First-principles data

1. PdNi4S8(0 0 1) surface (F-43m), 14.2 Å film: HSE06 hybrid DFT electronic density of states near the Fermi level (within about 0.2 eV) 0.348 states/eV per atom
2. Ag5Cu4 (Fmmm), (010) surface, 8.1 Å film: r2SCAN+D4 (remark: doubtful: it includes the strain energy of another functional's geometry) surface energy σ 1.47 J/m²